DFT results

Crystal, Symmetry, System, Theory, Remark, Result
tetragonal Sc2Pd2Ag (100) surface, "P4/mbm, No. 127", 7.3 Å film, SOGGA, -, E_vac − EF 3.35 eV
Hg2SnSiAs4, I-4, "Tl substituting for Hg (site 2 of 2), 1 in 8", r²SCAN+rVV10, -, energy of substitution 0.44 eV
rhombohedral ordered MgSe0.5Te0.5 (11-20) surface, "R-3m, No. 166", 12.1 Å film, TASK, -, calculated min. direct gap 2.741 eV
Tl4ZrTe4, C2/m, "Sb substituting for Te (next to 4 Tl and 2 Zr), 1 in 12", DFT-HSE06, doubtful, energy of substitution 1.60 eV